ScAuGa [Pnma] by r²SCAN => absorptive part of the interband relative permittivity at 3 eV 12, absorptive part of the interband relative permittivity at 5 eV 9.5
Sc3Ru2Ga4 [C2/m] by r²SCAN => absorptive part of the interband relative permittivity at 0.5 eV 26, absorptive part of the interband relative permittivity at 0.75 eV 31, absorptive part of the interband relative permittivity at 1 eV 32, absorptive part of the interband relative permittivity at 1.25 eV 27, absorptive part of the interband relative permittivity at 1.5 eV 32, absorptive part of the interband relative permittivity at 2 eV 23
TiCo5 [Cmmm] by r²SCAN => absorptive part of the interband relative permittivity at 3 eV 25, absorptive part of the interband relative permittivity at 5 eV 6.6
Sr2Zn4InAl3 [P-4m2] by r²SCAN => absorptive part of the interband relative permittivity at 3 eV 17, absorptive part of the interband relative permittivity at 5 eV 4.0